Simulation summary

[DFT-r2SCAN] MgZnO₂ (space group R3̄m), (112̄0) surface, 6.0 Å slab: mean distance to the nearest neighbour = 1.990 Å, distance between the film's outermost nuclei = 4.458 Å, shortest distance between two atoms = 1.970 Å
[DFT-PBEsol] Be2Co4GaGe (space group R-3m), (11-20) surface, 5.8 Å film: mean distance to the nearest neighbour = 2.306 Å, distance between the film's outermost nuclei = 4.301 Å, shortest distance between two atoms = 2.284 Å
[DFT-PBEsol] SnIrO₄ (space group I4₁md), (110) surface, 9.3 Å slab: mean distance to the nearest neighbour = 1.972 Å, distance between the film's outermost nuclei = 9.104 Å, shortest distance between two atoms = 1.924 Å
[DFT-PBE] IrPd₂NiGe₂ (space group P4̄m2), (001) surface, 12.9 Å slab: mean distance to the nearest neighbour = 2.497 Å, distance between the film's outermost nuclei = 10.71 Å, shortest distance between two atoms = 2.447 Å
[DFT-PBEsol] AlBNSb (space group R3m), (112̄0) surface, 10.2 Å slab: mean distance to the nearest neighbour = 1.793 Å, distance between the film's outermost nuclei = 9.614 Å, shortest distance between two atoms = 1.413 Å
[DFT-PBEsol] ZrTiC₂ (space group R3̄m), (112̄0) surface, 4.8 Å slab: mean distance to the nearest neighbour = 2.156 Å, distance between the film's outermost nuclei = 3.122 Å, shortest distance between two atoms = 2.117 Å
[DFT-PBE] VMoNi4 (space group C2/m), (110) surface, 7.4 Å film: mean distance to the nearest neighbour = 2.454 Å, distance between the film's outermost nuclei = 6.254 Å, shortest distance between two atoms = 2.414 Å
[DFT-PBEsol] KLiZnS2 (space group I-4m2), (100) surface, 7.8 Å film: mean distance to the nearest neighbour = 2.476 Å, distance between the film's outermost nuclei = 9.328 Å, shortest distance between two atoms = 2.260 Å
[DFT-PBEsol] CuZnS₂ (space group P3m1), (112̄0) surface, 5.5 Å slab: mean distance to the nearest neighbour = 2.214 Å, distance between the film's outermost nuclei = 4.063 Å, shortest distance between two atoms = 2.175 Å
[DFT (LDA)] Ag₃AuS₂ (space group R32), (0001) surface, 8.2 Å slab: mean distance to the nearest neighbour = 2.323 Å, distance between the film's outermost nuclei = 7.634 Å, shortest distance between two atoms = 2.279 Å
[PBE+D3(BJ)] CdZnCl4 (space group C2/m), sheet, 2 layers: mean distance to the nearest neighbour = 2.513 Å, height between the outermost atoms = 8.763 Å, mean spacing of the layers = 5.881 Å
[DFT-PBE] HfGeO4 (space group Cmmm), (100) surface, 9.8 Å film: mean distance to the nearest neighbour = 1.922 Å, distance between the film's outermost nuclei = 9.192 Å, shortest distance between two atoms = 1.815 Å